Calculated properties

AuScS2 (space group R-3m) / DFT-LDA (remark: without LO-TO splitting) / top optical phonon 429 cm⁻¹
BaInGa3 (space group I-4m2), +2% biaxial strain in the (001) plane / r2SCAN meta-GGA / density of states within about 0.2 eV of the Fermi level 0.258 states/eV per atom / energy relative to the unstrained cell 4.681 meV/atom / mean in-plane stress, positive in tension 1.458 GPa